Formula; Space group; System; Theory; Remark; Result
Ta2CuCo3Al3; Amm2; -; MACE-MPA-0 (machine-learned potential); doubtful: the cell and its end members may not have kept one structure; energy relative to the composition-weighted average of CuCoAl and TaCoAl in their P-62m forms -7.535 meV per atom
tungsten diarsenide; C2/m; scandium substitutional on tungsten (ScW), sublattice concentration 1/12; r²SCAN; -; ΔE_sub -2.43 eV
Cr3Si-type Nb3Si; -; tin substitutional on silicon (SnSi), sublattice concentration 1/8; r²SCAN+D3(BJ); -; DOS within ~0.4 eV of E_F 0.996 states/eV per atom
AuGaTe2; I-42d; -; HISS+SOC; -; "computed widest band gap in the vicinity of the Fermi level 0.305 eV; computed energy separation between the highest filled and lowest empty states 0.305 eV"
(001) CoNi4 surface; I4/m; 3.5 Å thick film; PBEsol+SOC; -; total magnetic moment per atom 0.91 μB/atom
ordered Sc4FeIn0.5Ga2.5; I4/mmm; -; GGA-PBEsol; -; "longitudinal wave velocity of the polycrystalline aggregate 5.454 km/s; speed of sound (shear waves, polycrystal) 3.088 km/s; Debye temperature from elastic constants 392.9 K"
(100) KLiZnTe2 surface; I-4m2; 4.3 Å thick film; r²SCAN+D3(BJ)-ATM; -; electron affinity 2.37 eV
MnPdCu4; F-43m; neutral Cu vacancy, 24-atom cell, from the pure elements; GGA-PBEsol; -; E_form 0.77 eV
LaCoPdP2; -; film with its surfaces parallel to the (110) planes, ~8 Å slab cut parallel to the {100} planes of the tetragonal parent structure; LDA; -; work function Φ 4.23 eV
Mg3Zn4O7; Imm2; indium substitutional on magnesium (InMg) (site 2 of 2), sublattice concentration 1/6; GGA-PBEsol; -; ΔE_sub 3.23 eV
(101) D8m pentavanadium trisilicide surface; -; 4.2 Å thick film; r²SCAN; -; "average nearest-neighbor distance ⟨d_NN⟩ 2.379 Å; slab thickness between the outermost nuclei 2.677 Å; smallest interatomic separation 2.243 Å"
NdAlH6; R-3m; -; v2-sregTM; -; total magnetic moment per atom 0.38 μB/atom
rock-salt PbTe; Fm-3m; Mo substituting for Pb, 1 in 16; HSE; doubtful: the k-mesh, or the interpolation on it, may be too coarse; "net spin magnetization integrated over the cell 4 μ_B; max. atomic spin moment m_s 2.761 μ_B"
Ta3GeSi5; C2; (001) surface, 19.8 Å film; rev-vdW-DF2; doubtful: the cell may not be fully relaxed; work function Φ 4.65 eV
(110) Ba2Se3 surface; I41md; 12.8 Å thick film; HISS+SOC; -; ionization potential 5.43 eV
Mo3Ni; Pm-3n; -; LDA; -; V/N 13.8 Å^3/atom